cubic Y2O3 (Ia-3), Al on Y's site, charge 0, on the Y site with 6 O at 2.25 to 2.33 Å by r2SCAN => Y Bader charge (mean of 3 atoms, 3.8 Å from defect centre) 2.21 e, Y Bader charge (mean of 2 atoms, 3.9 Å from defect centre) 2.20 e